molecular N2 trapped interstitially in an amorphous In/Ga/Zn oxide, In:Ga:Zn = 5:1:6 (charge 0, as an N2 molecule, with N bonded to Zn at 2.42 Å, and N bonded to Zn at 2.36 Å) was studied in r²SCAN (remark: a learned potential made the glass), where its N-N bond length equals 1.098 Å, its highest harmonic wavenumber of the defect's atoms, with the host held equals 2328 cm-1 and its mean Bader charge of that N equals -0.08 e.
molecular N2 trapped interstitially in an amorphous In/Ga/Zn oxide, In:Ga:Zn = 1:4:1 (q = 0, N2 molecule with no N–metal bonds) was studied in r²SCAN (remark: a learned potential made the glass), where its N-N bond length equals 1.095 Å, its highest harmonic wavenumber of the defect's atoms, with the host held equals 2368 cm-1 and its mean Bader charge of that N equals -0.07 e.
Within r²SCAN, molecular N2 trapped interstitially in an amorphous In/Ga/Zn oxide, In:Ga:Zn = 1:1:2 (q = 0, N2 molecule with no N–metal bonds) (remark: a learned potential made the glass) is found to have a N-N bond length of 1.093 Å, a highest harmonic wavenumber of the defect's atoms, with the host held of 2398 cm-1 and a mean Bader charge of that N of -0.04 e.
an interstitial N2 molecule in amorphous Ga-Zn oxide (Ga:Zn = 2:1) (charge 0, as an N2 molecule, with N bonded to no metal, and N bonded to Zn at 2.34 Å) was studied in r²SCAN (remark: a learned potential made the glass), where its N-N bond length equals 1.094 Å, its highest harmonic wavenumber of the defect's atoms, with the host held equals 2382 cm-1 and its mean Bader charge of that N equals -0.04 e.
Within r²SCAN, interstitial N2 in low-density a-InGaZnO4 (5.24 g/cm³) (charge 0, as an N2 molecule, with N bonded to Zn at 2.26 Å, and N bonded to no metal) (remark: a learned potential made the glass) is found to have a N-N bond length of 1.093 Å, a highest harmonic wavenumber of the defect's atoms, with the host held of 2406 cm-1 and a mean Bader charge of that N of -0.01 e.
Within r²SCAN, N2 as a molecular interstitial in an amorphous oxide with cation composition In:Ga = 1:5 (q = 0, N2 molecule with no N–metal bonds) (remark: a learned potential made the glass) is found to have a N-N bond length of 1.093 Å, a highest harmonic wavenumber of the defect's atoms, with the host held of 2401 cm-1 and a mean Bader charge of that N of -0.04 e.
Within r²SCAN, an interstitial N2 molecule in amorphous In-Ga oxide (In:Ga = 3:1) (charge 0, as an N2 molecule, with N bonded to no metal, and N bonded to In at 2.51 Å) (remark: a learned potential made the glass) is found to have a N-N bond length of 1.097 Å, a highest harmonic wavenumber of the defect's atoms, with the host held of 2351 cm-1 and a mean Bader charge of that N of -0.06 e.
an interstitial N2 molecule in amorphous In-Ga-Zn oxide (In:Ga:Zn = 2:2:1) (charge 0, as an N2 molecule, with N bonded to no metal, and N bonded to no metal) was studied in r²SCAN (remark: a learned potential made the glass), where its N-N bond length equals 1.095 Å, its highest harmonic wavenumber of the defect's atoms, with the host held equals 2390 cm-1 and its mean Bader charge of that N equals -0.03 e.
N2 as a molecular interstitial in an amorphous oxide with cation composition Ga:Zn = 1:2 (charge 0, as an N2 molecule, with N bonded to Zn at 2.50 Å, and N bonded to no metal) was studied in r²SCAN (remark: a learned potential made the glass), where its N-N bond length equals 1.093 Å, its highest harmonic wavenumber of the defect's atoms, with the host held equals 2412 cm-1 and its mean Bader charge of that N equals -0.02 e.
Within r²SCAN, molecular N2 trapped interstitially in an amorphous In/Ga/Zn oxide, In:Ga:Zn = 3:1:2 (q = 0, N2 molecule with no N–metal bonds) (remark: a learned potential made the glass) is found to have a N-N bond length of 1.095 Å, a highest harmonic wavenumber of the defect's atoms, with the host held of 2373 cm-1 and a mean Bader charge of that N of -0.05 e.
N2 as a molecular interstitial in an amorphous oxide with cation composition In:Zn = 1:1 (charge 0, as an N2 molecule, with N bonded to Zn at 2.36 Å, and N bonded to Zn at 2.37 Å) was studied in r²SCAN (remark: a learned potential made the glass), where its N-N bond length equals 1.098 Å, its highest harmonic wavenumber of the defect's atoms, with the host held equals 2330 cm-1 and its mean Bader charge of that N equals -0.08 e.
N2 as a molecular interstitial in an amorphous oxide with cation composition In:Ga = 1:1 (charge 0, as an N2 molecule, with N bonded to In at 2.50 Å, and N bonded to no metal) was studied in r²SCAN (remark: a learned potential made the glass), where its N-N bond length equals 1.097 Å, its highest harmonic wavenumber of the defect's atoms, with the host held equals 2349 cm-1 and its mean Bader charge of that N equals -0.06 e.
Within r²SCAN, the N2 interstitial in amorphous In2O3 (q = 0, N2 molecule with no N–metal bonds) (remark: a learned potential made the glass) is found to have a N-N bond length of 1.093 Å, a highest harmonic wavenumber of the defect's atoms, with the host held of 2387 cm-1 and a mean Bader charge of that N of -0.05 e.
molecular N2 trapped interstitially in an amorphous In/Ga/Zn oxide, In:Ga:Zn = 3:2:1 (charge 0, as an N2 molecule, with N bonded to Zn at 2.43 Å, and N bonded to no metal) was studied in r²SCAN (remark: a learned potential made the glass), where its N-N bond length equals 1.095 Å, its highest harmonic wavenumber of the defect's atoms, with the host held equals 2367 cm-1 and its mean Bader charge of that N equals -0.05 e.
molecular N2 trapped interstitially in an amorphous In/Ga/Zn oxide, In:Ga:Zn = 4:2:3 (charge 0, as an N2 molecule, with N bonded to Zn at 2.23 Å, and N bonded to Zn at 2.36 Å) was studied in r²SCAN (remark: a learned potential made the glass), where its N-N bond length equals 1.099 Å, its highest harmonic wavenumber of the defect's atoms, with the host held equals 2322 cm-1 and its mean Bader charge of that N equals -0.07 e.
Within r²SCAN, N2 as a molecular interstitial in an amorphous oxide with cation composition In:Zn = 2:1 (q = 0, N2 molecule with no N–metal bonds) (remark: a learned potential made the glass) is found to have a N-N bond length of 1.095 Å, a highest harmonic wavenumber of the defect's atoms, with the host held of 2364 cm-1 and a mean Bader charge of that N of -0.05 e.
Within r²SCAN, N2 as a molecular interstitial in an amorphous oxide with cation composition Ga:Zn = 1:5 (charge 0, as an N2 molecule, with N bonded to Zn at 2.44 Å, and N bonded to no metal) (remark: a learned potential made the glass) is found to have a N-N bond length of 1.096 Å, a highest harmonic wavenumber of the defect's atoms, with the host held of 2362 cm-1 and a mean Bader charge of that N of -0.06 e.
Within r²SCAN, N2 as a molecular interstitial in an amorphous oxide with cation composition In:Zn = 1:2 (charge 0, as an N2 molecule, with N bonded to no metal, and N bonded to Zn at 2.39 Å) (remark: a learned potential made the glass) is found to have a N-N bond length of 1.097 Å, a highest harmonic wavenumber of the defect's atoms, with the host held of 2340 cm-1 and a mean Bader charge of that N of -0.07 e.